O3 adsorption on TiN(111) carrying a complete F overlayer in the positions of the next N plane, molecular adsorbate, areal density 1.08 nm⁻² by rev-vdW-DF2 (remark: an idealized termination; at best metastable, as a reacted form is lower in r2SCAN+rVV10; a bond of the surface opens) → min. d(O–Ti), adsorbate O to surface Ti 2.04 Å